1. As4SiS8 [F-43m], at 4.5 GPa: r2SCAN harmonic mean of the directional hole effective masses 0.553 m_0, median optical excitation energy 3.988 eV